Compound, Space group, System, Theory, Remark, Result
PtFeMn6N2, No. 123, -, LAK, -, density of states within about 0.2 eV of the Fermi level 0.582 states/eV per atom; spin polarisation near the Fermi level -7.41 %; largest spin moment on one atom 3.610 μB
Nb, Fm-3m, -, PBEsol, doubtful: the cell is unstable against strain in DFT, elastic constant C11 -24.91 GPa; elastic constant C12 276.6 GPa; elastic constant C44 -61.70 GPa
InMgTe2I, No. 10, -, PET-OMAD-S (machine-learned potential), -, energy of formation -0.44 eV/atom
Y2OTe2, No. 187, -, PBE, -, volume 27.9 Å³/atom
NbTaLi2P2Cl2, No. 187, -, PBEsol, -, density of states within about 0.4 eV of the Fermi level 0.574 states/eV per atom
ordered Mg0.25Zn0.75O, No. 121, +3% biaxial strain in the (100) plane, rigid-ion Morse (force field), -, volume 11.8 Å³/atom
HfMo2N3, Immm, -, PBE, -, volume 10.9 Å³/atom
NaLaTi2O6 (sodium lanthanum titanate), No. 38, -, PBEsol, -, lattice constant a 7.792 Å; lattice constant b 5.446 Å; lattice constant c 5.446 Å; density 5.082 g/cm³; mean distance to the nearest neighbour 2.074 Å
HfZrBa2O6, No. 225, on the lattice of Ba2ZrTiO6, MACE-MPA-0 (machine-learned potential), -, longitudinal speed of sound in a polycrystal 6.800 km/s; transverse speed of sound in a polycrystal 3.793 km/s; elastic Debye temperature 519.0 K
spinel Lu2MgS4, -, +2.4% biaxial strain in the (001) plane, PBEsol, -, calculated band gap 1.81 eV
Ge3Ga2Te6, No. 160, -, MS2, -, density of states within about 0.4 eV of the Fermi level 0.307 states/eV per atom
Cd3Se2Te, No. 71, -, PET-OMAD-S (machine-learned potential), -, energy of formation -0.39 eV/atom